DFT results

At the DFT (r2SCAN) level, Zr₃N₂S (space group P6₃/mmc) shows a states at the Fermi level per eV per atom of its element (Zr 4d) of 0.44, a states at the Fermi level per eV per atom of its element (N 2p) of 0.058 and a states at the Fermi level per eV per atom of its element (S 3p) of 0.051. According to r2SCAN+rVV10, PaNiBaSe₄ (space group P2₁/m) has a states at the Fermi level per eV per atom of its element (Ba 5d) of 0.023, a states at the Fermi level per eV per atom of its element (Ni 3d) of 0.51, a states at the Fermi level per eV per atom of its element (Pa 6d) of 0.054, a states at the Fermi level per eV per atom of its element (Pa 5f) of 0.65 and a states at the Fermi level per eV per atom of its element (Se 4p) of 0.12.